First-principles data

| crystal | space group | system | method | remark | electron affinity [eV] |
|---|---|---|---|---|---|
| (110) Ag2HgGeSe2Te2 surface | Fmm2, No. 42 | d_slab = 9.2 Å | LDA | - | 4.53 |
| CdHg4SSe4 | I-4m2 | (100) surface, 8.6 Å film | r2SCAN | - | 4.70 |
| YSiTe3 | - | two-dimensional crystal | LDA | - | 4.94 |
| (100) TlAuI6 surface | C2/m, No. 12 | d_slab = 14.4 Å | PBEsol | - | 5.28 |
| (001) MgNiO3 surface | Pnma, No. 62 | d_slab = 4.9 Å | PBEsol | - | 5.69 |
| Pb2O3 (dilead trioxide) | P21/c, No. 14 | (001) slab, d_slab = 7.2 Å | LDA | - | 4.98 |
| (100) Na2AgPO4 surface | I-42m, No. 121 | d_slab = 9.6 Å | r2SCAN | - | 3.44 |
| (100) K2NaTiOF5 surface | I4mm, No. 107 | d_slab = 8.8 Å | HSE12s | - | 2.09 |
| ordered PtS0.75Se1.25 | Pm, No. 6 | two-dimensional crystal, 2-layer | rVV10 | doubtful | 4.83 |
| Sc2BiSbTe6 | Pm, No. 6 | two-dimensional crystal, 2-layer | r²SCAN+rVV10 | doubtful | 3.49 |
| (10-10) NaSrBi surface | P-62m, No. 189 | d_slab = 21.6 Å | PBEsol | - | 2.75 |
| (100) CsAlTe2 surface | I4/mcm, No. 140 | d_slab = 4.5 Å | HSE06 | - | 2.39 |
| (10-10) MgCd2Se3 surface | P-3m1, No. 164 | d_slab = 6.8 Å | TASK | - | 2.82 |
| ordered W0.5Mo0.5S1.5Te0.5 | Pm, No. 6 | two-dimensional crystal, 2-layer | r²SCAN+D3(BJ) | - | 4.64 |
| (001) MgS2 surface | Pa-3, No. 205 | d_slab = 6.1 Å | mTASK | - | 1.96 |
| PbSn2Te3 | Immm | (010) surface, 6.3 Å film | HISS+SOC | - | 3.58 |
| TlFeBr3 | Pnma | (010) surface, 5.7 Å film | HISS | - | 3.65 |
| (100) Hf2NiSi2 surface | P4/mbm, No. 127 | d_slab = 6.1 Å | mBEEF | - | 3.95 |
| (110) Ga2GeS surface | I-42d, No. 122 | d_slab = 11.9 Å | PBEsol+D3 | - | 3.91 |
| HfZrS3Se | C2/m | sheet, 5 layers | LDA | - | 5.65 |
| TaMoSe4 | Cm, No. 8 | two-dimensional crystal, thickness 1 layer | rVV10 | - | 5.26 |
| (010) ordered Cd0.5Zn0.5S surface | Cm, No. 8 | d_slab = 7.9 Å | HISS | - | 3.56 |
| Cd5S2Se3 | C2 | (100) surface, 14.2 Å film | PBEsol | - | 4.98 |
| (11-20) RbCoBiCl6 surface | P312, No. 149 | d_slab = 10.0 Å | PBEsol | - | 5.28 |